With transition-state theory on r2SCAN+rVV10, we obtain for the reaction Si-C + H2O → Si-OH + H-C of one molecule with one Si-C bond in amorphous SiBCN with 8% H (modelled as Si28B24N54C8H10) (at one 1.9 Å bond picked as typical, with the attacked Si bonded to 2 N and 2 C, and the leaving C to 2 B and 2 Si at angles of 95°, 115° and 130° to the bond) (remark: not checked against measurements; the glass is a bond-switching model; other bonds change too; the attacked bond doesn't fully break; no tunnelling or back reaction) a log10 of the pre-exponential factor in s⁻¹ at 25 °C, including the zero-point contribution of 14.1, a log10 of the pre-exponential factor in s⁻¹ at 400 °C, including the zero-point contribution of 12.9 and a log10 of the pre-exponential factor in s⁻¹ at 900 °C, including the zero-point contribution of 12.6.